First-principles data

a-SiO<sub>2</sub> with 4.1 surface OH sites per nm², band of the bend of OH bonded to Si (mixed with the Si-O stretch of OH bonded to Si; motion of the slab's own bonds; the lower in wavenumber of 2 such; one mode per cell) at the reacting site before the step O-H* + SiCl4 → O-SiCl3* + HCl, 1.5 nm² per periodic cell | r2SCAN+rVV10 (remark: one small patch, and a learned potential made the glass; less sure, as it couples to atoms that were held) | portion of the band attributable to the stated motion: 62 %
(2×1)-reconstructed Si(100) surface with each dimer atom capped by a single H, band of the rock of CH3 bonded to N (the highest in wavenumber of 3 such; 2 modes per cell) at the reacting site after the step Si-H* + HfCp(NMe2)3 → Si-Hf(C5H5)(NMe2)2* + HNMe2, 1.2 nm² per periodic cell | r2SCAN+rVV10 (remark: the product may have lower forms) | portion of the band attributable to the stated motion: 52 %
hydroxylated m-HfO<sub>2</sub>(-111) with 2.3 terminal and 2.3 bridging OH groups per nm², band of the skeletal bend at Si bonded to two C, N and O (the lower in wavenumber of 2 such; 2 modes per cell) at the reacting site after the step O-H* + SiMe2(NMe2)2 → O-SiMe2(NMe2)* + HNMe2, 1.3 nm² per periodic cell | r2SCAN+rVV10 (remark: the product may have lower forms; less sure, as it couples to atoms that were held) | portion of the band attributable to the stated motion: 38 %
β-Si<sub>3</sub>N<sub>4</sub>(0001) surface terminated with 6.0 NH<sub>2</sub> and 6.0 NH per nm², band of the bend of NH bonded to Mo and N (mixed with the rock of NH2 bonded to N; the higher in wavenumber of 2 such; one mode per cell) at the reacting site after the step N-MoF5* + N2H4 → N-MoF4(NHNH2)* + HF (earlier: MoF6 binds at N-H and loses F as HF; one surface proton had also moved), 1.5 nm² per periodic cell | r2SCAN+rVV10 (remark: the product may have lower forms) | portion of the band attributable to the stated motion: 47 %
OH-terminated α-Al<sub>2</sub>O<sub>3</sub>(0001) with 15.3 bridging OH nm⁻², band of the Mo-F stretch of F bonded to Mo (mixed with the bend of OH bonded to two Al; the lower in wavenumber of 2 such; one mode per cell) at the reacting site after the step O-H* + MoF6 → O-MoF5* + HF, 1.4 nm² per periodic cell | r2SCAN+rVV10 (remark: the product may have lower forms; less sure, as it couples to atoms that were held) | portion of the band attributable to the stated motion: 65 %
(10-10) surface of AlN with one NH<sub>2</sub> group bonded to each outermost aluminum and one hydrogen atom to each outermost nitrogen, band of the rock of NH2 bonded to Al (mixed with the Al-N stretch of NH2 bonded to Al; motion of the slab's own bonds; 7 modes per cell) at the reacting site before the step N-H* + HfCl4 → N-HfCl3* + HCl, 0.9 nm² per periodic cell | r2SCAN+rVV10 | portion of the band attributable to the stated motion: 61 %